Computed values

| compound | case | theory | remark | result |
|---|---|---|---|---|
| iodine loss from adsorbed SiH3I (SiH3I* → SiH3* + I*) on the Ni/Si-terminated NiSi(010) slab with bulk axes b < a < c | - | r2SCAN+rVV10//rev-vdW-DF2 | the same calculation in rev-vdW-DF2 missed its lab check; it probably has a faster way to split; the top lies below the separated reactants or products | Ea from the adsorbed reactant -0.01 eV; transition-state energy referenced to the vapour-phase reactant -1.37 eV |
| SiHCl2 on Si-terminated tetragonal WSi2(112) with 6.4 preadsorbed Br atoms per nm² | 1.24 nm² surface supercell | rev-vdW-DF2 | this method missed its lab check on clean surfaces; the surface itself rearranges; the layer rearranges into a higher form than its reference, and a lower one may exist; an adsorbed state may be short-lived; the layer has a lower arrangement that the search missed | coverage-induced change in adsorption energy from the clean surface (positive if weaker) 1.15 eV |